OFR2 predicts that Sr2IrAuC [P4/mmm] has a mean density of states in a window of roughly ±0.4 eV centred on E_F of 0.352 states/eV per atom.
r2SCAN predicts that La substituting for Ti (14-fold site) in Ti [P6/mmm] (5.56% La) has a mean density of states in a window of roughly ±0.4 eV centred on E_F of 1.130 states/eV per atom.
HSE06 predicts that a neutral vacant gallium site (Va_Ga) (next to 2 Ga and 8 Nb) in Sn3Ga3Nb10 [P1] (32 atoms/cell) has a mean density of states in a window of roughly ±0.4 eV centred on E_F of 0.501 states/eV per atom.
r2SCAN+rVV10 predicts that neutral antisite nickel on the zinc sublattice (Ni_Zn) in Al4ZnNi2Hf [I4/mmm] (32 atoms/cell) has a mean density of states in a window of roughly ±0.4 eV centred on E_F of 0.417 states/eV per atom.
PBEsol predicts that sodium on the strontium site (Na_Sr) in Pt9Ca2Sr [R-3m] (1 of 4 replaced) has a mean density of states in a window of roughly ±0.4 eV centred on E_F of 0.570 states/eV per atom.
r2SCAN+SOC gives Au11PtSr [P-1] a mean density of states in a window of roughly ±0.4 eV centred on E_F of 0.281 states/eV per atom.
AM05 gives Y2Pd5PtSi [Cm] a mean density of states in a window of roughly ±0.4 eV centred on E_F of 0.343 states/eV per atom.
LDA predicts that Pd2Ti [I4/mmm] has a mean density of states in a window of roughly ±0.4 eV centred on E_F of 0.664 states/eV per atom.
MS-PBEl predicts that Al6Cu3Ru [P3m1] has a mean density of states in a window of roughly ±0.4 eV centred on E_F of 0.216 states/eV per atom.
sX-LDA predicts that Al3Ir [Pnma] has a mean density of states in a window of roughly ±0.4 eV centred on E_F of 0.233 states/eV per atom.
HSE06 gives NbIr5 [P2/m] a mean density of states in a window of roughly ±0.4 eV centred on E_F of 0.462 states/eV per atom.
r2SCAN predicts that Fe substituting for Ru in Ca6RuO8 [Fm-3m] (1 in 4) has a mean density of states in a window of roughly ±0.4 eV centred on E_F of 0.157 states/eV per atom, a spin polarisation in the vicinity of the Fermi level of -99.97 %, a net spin magnetisation per cell of 12 μ_B and a largest on-site spin moment of 4.057 μ_B.